Calculated properties

Cl at an interstitial site in a-InGaZnO4, at a site where it rests at charge -1 as a chloride ion, with Cl bonded to Ga at 2.59 Å, Zn at 2.60 Å, In at 2.65 Å, In at 2.86 Å, Fermi level at the conduction band minimum, against ½Cl2 by r2SCAN (remark: a learned potential made the glass; not checked against measurements; one site in one model) -> formation energy of the defect in the -1 charge state 0.23 eV
CH3C(O)2CHC(C)O on Mo(110) by r2SCAN+rVV10//rev-vdW-DF2 (remark: the same calculation in rev-vdW-DF2 missed its lab check) -> formation energy relative to CH4(g), H2O(g) and H2(g) 3.24 eV